[r²SCAN+rVV10] UTe4Cl6 (space group C2/m): first-neighbor distance r(U–Cl) = 2.57 angstrom, Te–Te nearest-neighbor distance = 2.70 angstrom
[r²SCAN+rVV10] C18H14F2N2Si (space group P-1): first-neighbor distance r(H–C) = 1.08 angstrom, N–N nearest-neighbor distance = 1.26 angstrom, C–C nearest-neighbor distance = 1.38 angstrom, first-neighbor distance r(Si–F) = 1.61 angstrom
[r2SCAN] VRh4Zn2In (space group P4/mmm): first-neighbor distance r(Rh–Zn) = 2.59 angstrom, first-neighbor distance r(V–Rh) = 2.59 angstrom, first-neighbor distance r(Rh–In) = 2.69 angstrom
[r2SCAN] Rb2BO3 (space group P6_3/mmc): first-neighbor distance r(B–O) = 1.36 angstrom, first-neighbor distance r(Rb–O) = 2.83 angstrom